DFT results

Br6K2LuRb (#146)
functional: r²SCAN
minimum optical phonon frequency ω_min at the Γ point (imaginary modes negative): 37.76 cm⁻¹
mean electronic dielectric constant ε∞: 2.572
directionally averaged long-wavelength refractive index: 1.604
Δn (ne − no): -0.002

Al6MoTi4W (#12), +1.6% uniaxial strain along [010], other dimensions held
functional: r²SCAN+SOC
average DOS within approximately ±0.4 eV of the Fermi level: 0.583 states/eV per atom
energy relative to the unstrained structure: 2.823 meV/atom
uniaxial stress (+ tensile, − compressive): 3.714 GPa

Br2GaI (#12), at 4 GPa
functional: rVV10
cell volume per atom: 30.2 A^3/atom

manganese germanium nitride (MnGeN2) (#194)
functional: GGA-PBEsol
average DOS within approximately ±0.2 eV of the Fermi level: 0.458 states/eV per atom
spin polarisation near the Fermi level: 25.08 %
arithmetic mean of the Voigt and Reuss shear moduli: 103.5 GPa
E_Hill: 259.9 GPa
single-crystal elastic constant C11: 261.8 GPa
single-crystal elastic constant C12: 79.48 GPa